Simulation summary

We ran r2SCAN on HSE06 geometries on Pb replacing Si in low quartz (silica) (charge +1, spin 1/2, about C1 symmetry, nucleus: Si with 4 O at 1.60 to 1.64 Å, 3.35 Å from the atom with the most spin) (remark: HSE06, which gave the structure, may spread the hole too far; the isotropic part lacks core polarization) and found that its ²⁹Si Fermi contact term is 3.69 MHz and its A<sub>dip</sub>(²⁹Si) (A∥ = A<sub>iso</sub> + 2A_dip) is -0.35 MHz. We ran DD-PBE0 on HSE06 geometries on an interstitial B atom in silicon (charge 0, spin 1/2, about Cs symmetry, nucleus: Si with 1 B at 1.98 Å and 3 Si at 2.36 to 2.52 Å, part of the defect, 1.98 Å from the atom with the most spin) (remark: this charge is never the stable one; the isotropic part lacks core polarization) and found that its ²⁹Si Fermi contact term is -26.4 MHz and its A<sub>dip</sub>(²⁹Si) (A∥ = A<sub>iso</sub> + 2A_dip) is -10.2 MHz.